First-principles data

[MACE-MPA-0 (machine-learned potential)] HfV5C3N3 [P3m1]: volume = 9 Å³/atom